First-principles data

| compound | symmetry | method | result |
|---|---|---|---|
| cubic MgYCu₂ | Fm3̄m | HSE06 | N(E) within ~0.2 eV of E_F 0.666 states/eV per atom; average v_F 6.160 10⁵ m/s |
| rhombohedral Ti₂Mn₂Ru | R3̄m | LDA | N(E) within ~0.2 eV of E_F 1.313 states/eV per atom; spin polarisation near the Fermi level -18.37 %; maximum local spin moment 2.488 Bohr magnetons |